DFT results

At the HSE06 level, the (100) surface of In₂La₄O [I4/mmm, No. 139] (slab thickness = 12.2 Å) shows a vacuum work function of 2.67 eV.
At the r²SCAN+SOC level, the (100) surface of SnLaSe [P4/nmm, No. 129] (slab thickness = 16.7 Å) shows a vacuum work function of 3.73 eV.
According to GGA-PBEsol, the (101) surface of Al₄FeMn [P4/mmm, No. 123] (slab thickness = 8.5 Å) (remark: doubtful) has a vacuum work function of 4.21 eV.
According to LDA, the (100) surface of NiRuMo₂ [I4/mmm, No. 139] (slab thickness = 3.8 Å) has a vacuum work function of 4.25 eV.